Computed values

With r²SCAN+rVV10, we obtain for a vacuum-separated ZrO2 (001) slab containing 6 cation layers and constructed from the monoclinic structure (space group P21/c) (2×1 surface cell, unpassivated surfaces, 1 Ta_Zr and 1 N_O co-doping per 54 Å² supercell, dopants in the central layers of the slab) (remark: not checked against measurements) a closest Ta···N contact distance of 1.96 Å and an average bond vector change in regions remote from the dopants of 0.02 Å.